Computed values

We ran r2SCAN+U on CoPO4·H2O (C2/c) and found that its shortest H–O bond length is 1.01 Å, its shortest P–O bond length is 1.53 Å and its shortest Co–O bond length is 1.86 Å.

When VMoZn4 (F-43m) is calculated with r2SCAN meta-GGA, the net spin moment is 0.0 μ_B/atom.

When BaCa3Rh (P63/mmc) is calculated with r2SCAN meta-GGA, the ΔE_f is -0.2 eV/atom.

When Rb4CuAuAs2 (C2/m) is calculated with r2SCAN+rVV10, the hole effective mass along [100] is 2.1 m_e, the hole effective mass along [010] is 3.2 m_e and the hole effective mass along c is 4.0 m_e.

We ran r2SCAN meta-GGA on La2RhPd3Sn2 (P3m1) and found that its interband contribution to ε_2 at 0.5 eV is 66, its interband contribution to ε_2 at 0.75 eV is 21, its interband contribution to ε_2 at 1 eV is 15, its interband contribution to ε_2 at 1.25 eV is 10, its interband contribution to ε_2 at 1.5 eV is 10 and its interband contribution to ε_2 at 2 eV is 10.

We ran r2SCAN+rVV10 on TiHSeBr (R3m) and found that its E_hull is 26 meV per atom, its energy of cohesion is 3.90 eV/atom and its theoretical density is 5.13 g/cc.

We ran HSE06 hybrid DFT on Cd3Zn3(BO3)4 (R3) and found that its calculated band-gap energy is 3.9 eV.

When NaLiMnO3 (C2/m) is calculated with HSE06 hybrid DFT, the calculated band-gap energy is 3.6 eV.

We ran HSE06 hybrid DFT on CsLiZrS3 (Cmcm) and found that its calculated band-gap energy is 2.2 eV.

We ran r2SCAN+rVV10 on CsKMgBr4 (P21/m) and found that its energy offset between the first and second valence bands is 0.00 eV.

When Pd14AgTe (Amm2) is calculated with r2SCAN meta-GGA, the NN Pd–Pd separation is 2.73 Å, the shortest Pd–Ag bond length is 2.75 Å and the shortest Pd–Te bond length is 2.75 Å.

When CsLiPaSe3 (Cmcm) is calculated with r2SCAN+rVV10, the calculated band-gap energy is 0.9 eV.

When PmBiO4 (C2/c) is calculated with r2SCAN shifted to the HSE06 gap, the long-wavelength refractive index is 2.21, the ε_∞ is 4.89, the refractive index at 589 nm is 2.36, the birefringence in the long-wavelength limit is 0.084, the optical anisotropy Δn (589 nm) is 0.087 and the lowest photon energy with direct absorption coefficient α_dir ≥ 1 μm⁻¹ is 2.44 eV.

When half-Heusler TbNiSb is calculated with r2SCAN meta-GGA, the ΔE_f is -1.0 eV/atom.

When ordered Hg0.5Cd0.5Se (Pmn21) is calculated with r2SCAN+rVV10 shifted to the HSE06 gap, the long-wavelength refractive index is 2.88, the ε_∞ is 8.31, the refractive index at 589 nm is 2.80, the birefringence in the long-wavelength limit is 0.068, the optical anisotropy Δn (589 nm) is 0.034 and the lowest photon energy with direct absorption coefficient α_dir ≥ 1 μm⁻¹ is 0.69 eV.

We ran r2SCAN meta-GGA on FrCuInF6 (Imma) and found that its n(F 2p) per atom summed over filled states is 5.6 and its band center ε_2p − E_VBM of occupied F states is -4.23 eV.

When RhGeTe4 (C2/m) is calculated with r2SCAN+rVV10, the Rh 4d projected DOS at the Fermi level (states/eV per Rh atom) is 0.27, the Ge 4s projected DOS at the Fermi level (states/eV per Ge atom) is 0.041, the Ge 4p projected DOS at the Fermi level (states/eV per Ge atom) is 0.11, the Te 5s projected DOS at the Fermi level (states/eV per Te atom) is 0.015 and the Te 5p projected DOS at the Fermi level (states/eV per Te atom) is 0.52.

When CuMg3O4 (Pm-3m) is calculated with r2SCAN meta-GGA, the unscreened plasma frequency is 2.82 eV, the v_F,rms is 4.23 ×10⁵ m/s and the resistivity–mean free path product (ρλ) is 26.9 ×10⁻¹⁶ Ω m².

We ran r2SCAN meta-GGA on Pa2Ru3Si (R-3m) and found that its density of states at the Fermi level with spin-orbit coupling is 1.03 per eV per atom.

When Sc8As3SeS4 (R-3m) is calculated with r2SCAN meta-GGA, the C11 is 172 GPa, the C12 is 47.7 GPa, the C13 is 65.2 GPa, the C33 is 161 GPa, the C44 is 79.0 GPa and the C14 is -21.4 GPa.

When 6H-TlNiF3 is calculated with r2SCAN+U, the valence band effective density of states N_v at 300 K is 6.2e+20 cm⁻³, the splitting between the top valence band and the next same-spin band is 0.00 eV and the magnitude of the VBM offset between spin channels is 0.03 eV.

When Ta4Ni2N (Fd-3m) is calculated with r2SCAN meta-GGA, the average QTAIM charge of Ta is 0.93 e, the average QTAIM charge of Ni is -0.91 e and the average QTAIM charge of N is -1.90 e.

When MgRh2Ga4 (P42/mnm) is calculated with r2SCAN meta-GGA, the Rh 4d projected DOS at the Fermi level (states/eV per Rh atom) is 0.36, the Ga 4s projected DOS at the Fermi level (states/eV per Ga atom) is 0.057 and the Ga 4p projected DOS at the Fermi level (states/eV per Ga atom) is 0.29.

When HoNi5Ge3 (Pnma) is calculated with r2SCAN meta-GGA, the shortest Ni–Ge bond length is 2.30 Å and the shortest Ho–Ge bond length is 2.94 Å.

We ran r2SCAN meta-GGA on Y2CrAlC (P4/mmm) and found that its zz component of the Al electric-field-gradient tensor in its principal axis system is -0.69 ×10²¹ V/m², its electric field gradient asymmetry η at the aluminum nucleus is 0.00, its Al quadrupolar coupling constant C_Q (absolute value) is 2.45 MHz, its max. NQR freq. (Al) is 0.734 MHz, its zz component of the C electric-field-gradient tensor in its principal axis system is -2.77 ×10²¹ V/m² and its electric field gradient asymmetry η at the carbon nucleus is 0.00.

When La2MgPt3Si4 (P-4m2) is calculated with r2SCAN meta-GGA, the n(Si 3p) per atom summed over filled states is 3.0 and the normalized first moment of the occupied Si 3p projected density of states about E_F is -3.40 eV.

We ran r2SCAN+rVV10 on La4RhPSe2 (P2/m) and found that its interband contribution to ε_2 at 3 eV is 9.0 and its interband contribution to ε_2 at 5 eV is 8.5.

When LaCuSbO (P4/nmm) is calculated with r2SCAN meta-GGA, the shortest La–O bond length is 2.38 Å and the shortest Cu–Sb bond length is 2.61 Å.

We ran r2SCAN+rVV10 on C10H12N2O (P-1) and found that its mean atomic volume is 9 Å^3/atom.

When HoCoC2 (Amm2) is calculated with r2SCAN meta-GGA, the interband contribution to ε_2 at 0.5 eV is 10, the interband contribution to ε_2 at 0.75 eV is 23, the interband contribution to ε_2 at 1 eV is 15, the interband contribution to ε_2 at 1.25 eV is 15, the interband contribution to ε_2 at 1.5 eV is 12 and the interband contribution to ε_2 at 2 eV is 12.

When C11H8BrN3O3 (P21) is calculated with r2SCAN+rVV10, the n(N 2p) per atom summed over filled states is 3.1, the band center ε_2p − E_VBM of occupied N states is -5.37 eV, the n(Br 4p) per atom summed over filled states is 5.0 and the band center ε_4p − E_VBM of occupied Br states is -2.31 eV.

We ran r2SCAN+U+rVV10 on NaNiAl3Cl12 (P21/c) and found that its hole effective mass along [010] is 17 m_e, its hole effective mass m_h* at 2° from [100] is 30 m_e and its hole effective mass at 2° from the c* axis is 50 m_e.